Simulation summary

Task: estimate the DFT (r2SCAN) result for Sr2SnIrO6 (C2/m).
Answer: calculated Eg 0.00 eV

Task: estimate the DFT (r2SCAN) result for Co2Zr3Sc2 (#12) (under 6 GPa).
Answer: volume 18.5 A^3/atom

Task: estimate the MGGAC result for C12H7NO3 (#2) (under 2 GPa).
Answer: calculated smallest direct gap 2.268 eV

Q: What does hybrid DFT (HSE06) give for AgScOSe (#129)?
A: The calculated Eg is 2.06 eV.

Task: estimate the v2-sregTM result for Pd2Ta3 (#139) (under biaxial strain of +3% in the (100) plane, other dimensions fixed).
Answer: electronic DOS in a window of about ±0.2 eV centered on the Fermi energy 0.735 states/eV per atom

Q: What does PET-OMat-S (machine-learned potential) give for SnCdCu2Se4 (#25)?
A: The polycrystalline shear modulus in the Voigt-Reuss-Hill approximation is 17.99 GPa, the polycrystalline Young's modulus (Hill) is 48.35 GPa, the Hill-averaged Poisson ratio is 0.344, the longitudinal acoustic velocity (polycrystalline average) is 3.711 km/s, the S-wave velocity of the polycrystalline material is 1.810 km/s and the elastic Debye temperature θD is 205.7 K.

Task: estimate the DFT-PBEsol result for Co4Al3Ni (Immm).
Answer: electronic DOS in a window of about ±0.2 eV centered on the Fermi energy 1.003 states/eV per atom, spin polarisation near the Fermi level -58.09 % and maximum spin magnetic moment on a single atom 1.477 μ_B

Q: What does PET-MAD-S 1.6+D3(BJ) (machine-learned potential) give for AuAgRb2Cl5F (#42)?
A: The volume is 26.1 A^3/atom.

Q: What does DFT (LDA) give for CO2 (#136) (under 0.5 GPa) (remark: doubtful)?
A: The orientationally averaged effective hole mass (harmonic average) is 2.646 mₑ.

Q: What does RPA@r²SCAN give for AlCrF6 (#123) (P4/mmm ordering, 67% unlike pairs)?
A: The energy difference ΔE with respect to the Fm-3m ordered configuration is 9.635 meV atom⁻¹.

Q: What does DFT-PBEsol give for AlMn (#221)?
A: The volume is 12.4 A^3/atom.

Task: estimate the DFT (r2SCAN) result for Pt7Ge (#225).
Answer: formation energy from the elements -0.13 eV atom⁻¹

Task: estimate the DFT-PBEsol result for Ni2ZrSb (#225).
Answer: formation energy from the elements -0.46 eV atom⁻¹

Task: estimate the DFT (r2SCAN) result for PtCoMg4Ba2 (#6).
Answer: formation energy from the elements -0.23 eV atom⁻¹

Task: estimate the DFT-PBEsol result for Cu2NiSn3 (Cmmm) (remark: without LO-TO splitting).
Answer: highest optical phonon frequency at Γ 211 cm⁻¹

Task: estimate the hybrid DFT (HSE06) result for MnNiO2F2 (#65) (remark: not the ground state).
Answer: magnetization M 0.83 μB per atom